[PBEsol on r²SCAN geometries] Ru (P63/mmc), interstitial N at the coherent twin boundary on (10-11) (remark: not checked against measurements): segregation energy at the lowest-energy site in the fault (negative = bound) = -0.662 eV
[r²SCAN+rVV10 on rescaled rev-vdW-DF2 geometries] Mg_Co defect 3.0 Å beneath the Co/Si-terminated (100) surface of CoSi (remark: the same calculation in rev-vdW-DF2 missed its lab check on pure metals; the slab may have a lower magnetic state): energy change on moving the impurity to this site from an equivalent site 4.3 Å below the surface = -0.48 eV
[PBEsol on r²SCAN geometries] SiC (F-43m, no. 216), substitutional Sc on the Si sublattice at an anti-phase boundary on (110), laterally displaced from the ideal structure, net charge -1 e (e > 0) (remark: not checked against measurements; the reference site may not be converged): E_seg at the site nearest the fault plane, negative for binding = 0.550 eV, segregation energy at the lowest-energy site near the fault (negative = bound) = -0.510 eV
[RPBE on r²SCAN geometries] Al (Fm-3m, no. 225), Ge substituting for Al at the unstable stacking fault for 1/6[11-2] slip on (111) (remark: not checked against measurements): E_seg at the site nearest the fault plane, negative for binding = -0.094 eV
[r2SCAN] Cu (Fm-3m, no. 225), V substituting for Cu at the unstable stacking fault for 1/6[11-2] slip on (111) (remark: not checked against measurements): E_seg at the site nearest the fault plane, negative for binding = -0.021 eV, change in fault energy per 1% of sites, estimated for a dilute random solid solution = -1.0 mJ/m²
[r2SCAN] BN (F-43m, no. 216), B-site Sb at the (111) ISF, net charge 0 e (remark: not checked against measurements): E_seg at the site nearest the fault plane, negative for binding = -0.668 eV, change in fault energy per 1% of sites, estimated for a dilute random solid solution = -12.6 mJ/m²
[r2SCAN] GaN (P6_3mc, no. 186), O_N at the (0001) I1 stacking fault, net charge +1 e (remark: not checked against measurements): dopant segregation energy at the site closest to the fault plane, taken from the side of the polar fault with the lower dopant energy, negative values meaning segregation is favored = 0.080 eV, dopant segregation energy at the most favorable site near the fault, taken from the side of the polar fault with the lower dopant energy, negative values meaning segregation is favored = 0.000 eV
[r2SCAN] Rh (Fm-3m, no. 225), Rh-site Cr at the (111) ISF (remark: not checked against measurements): E_seg at the site nearest the fault plane, negative for binding = -0.070 eV, segregation energy at the lowest-energy site near the fault (negative = bound) = -0.085 eV
[PBEsol on r²SCAN geometries] Ta (Im-3m, no. 229), Cd substituting for Ta at the unstable stacking fault for 1/2[1-11] slip on (110) (remark: not checked against measurements): E_seg at the site nearest the fault plane, negative for binding = 0.025 eV
[RPBE on r²SCAN geometries] Mo (Im-3m, no. 229), Be replacing Mo at the coherent twin interface with (112) twin plane (remark: not checked against measurements; the reference site may not be converged): E_seg at the site nearest the fault plane, negative for binding = 0.144 eV, segregation energy at the lowest-energy site near the fault (negative = bound) = -0.158 eV
[r2SCAN] AlAs (F-43m, no. 216), interstitial He atom at an intrinsic stacking fault (ISF) on (111), net charge 0 e (remark: not checked against measurements): segregation energy at the lowest-energy site in the fault (negative = bound) = -0.185 eV
[r²SCAN (VASP)] Ge (Fd-3m, no. 227), interstitial silver atom at an extrinsic-type stacking fault lying in the (111) plane, net charge +1 e (remark: not checked against measurements): segregation energy at the most favorable site in or next to the fault (negative if bound) = -0.240 eV
[PBEsol on rescaled r²SCAN geometries (VASP)] GaP (F-43m), Sn on Ga's site at the coherent twin boundary on (111), a rotation twin, charge +1 (remark: not checked against measurements; uncertain by about 0.005 eV from the potential step across the fault): dopant segregation energy at the site closest to the fault plane, taken from the side of the polar fault with the lower dopant energy, negative values meaning segregation is favored = -0.023 eV
[r2SCAN] W (Im-3m), Pb on W's site at the coherent twin boundary on (112) (remark: not checked against measurements): E_seg at the site nearest the fault plane, negative for binding = -0.357 eV, segregation energy at the lowest-energy site near the fault (negative = bound) = -0.571 eV
[r2SCAN] Au (Fm-3m, no. 225), Li substituting for Au at the unstable stacking fault for 1/6[11-2] slip on (111) (remark: not checked against measurements): E_seg at the site nearest the fault plane, negative for binding = 0.071 eV, segregation energy at the lowest-energy site near the fault (negative = bound) = 0.001 eV, change in fault energy per 1% of sites, estimated for a dilute random solid solution = 1.6 mJ/m²
[PBEsol on r²SCAN geometries] MoSi2 (I4/mmm, no. 139), Ta substituting for Mo at the (110) stacking fault, 1/4[1-11] translation across the fault plane (remark: not checked against measurements): E_seg at the site nearest the fault plane, negative for binding = 0.016 eV, segregation energy at the lowest-energy site near the fault (negative = bound) = -0.066 eV